DFT results

We ran DFT-r2SCAN on Bi substituting for S in Mg<sub>2</sub>CuInS<sub>4</sub> [I-42m, tetragonal] (1 in 16) and found that its net spin moment of the cell is 1 μB and its largest spin moment on one atom is 0.222 μB. We ran r2SCAN+SOC on a neutral Se vacancy (site 1 of 2) in In8Te3Se2S3 [Cm] (48-atom cell) and found that its density of states within about 0.4 eV of the Fermi level is 0.291 states/eV per atom. We ran DFT-r2SCAN on Ti<sub>5</sub>MoC<sub>6</sub> (010) [C2/m, monoclinic] (4.6 Å film) and found that its mean distance to the nearest neighbour is 2.116 Å, its distance between the film's outermost nuclei is 3.061 Å and its shortest distance between two atoms is 2.076 Å. We ran TASK on La<sub>2</sub>BiO<sub>2</sub> [I4/mmm, tetragonal] and found that its density of states within about 0.4 eV of the Fermi level is 0.147 states/eV per atom.